CaPdBi2O6 [R3, rhombohedral] by BEEF-vdW -> hole mass (harmonic mean over directions) 2.187 m_e
NaAg3ZrSe4 [P-43m, cubic] by DFT-r2SCAN -> lowest optical phonon at the zone centre (negative if imaginary) 34.14 cm⁻¹, mean electronic relative permittivity 5.224, long-wavelength refractive index (mean over directions) 2.286, birefringence (extraordinary less ordinary index) 0.000
InGa2Al2As5 [Imm2, orthorhombic] by DFT-PBEsol -> longitudinal speed of sound in a polycrystal 4.957 km/s, transverse speed of sound in a polycrystal 2.801 km/s, elastic Debye temperature 322.6 K
Zr2N2O [C2/m, monoclinic] by PBEsol0 -> computed band gap 4.04 eV